[r²SCAN] Al₂Pt (Fm3̄m, #225), fluorite structure, equibiaxial tensile strain in the (110) plane, relaxed along the plane normal (remark: not checked against measurements; approximate; only a few wavevectors were tested): critical true stress σc (phonon instability occurs first) = 4.80 GPa, biaxial engineering strain at first instability = 3.6 %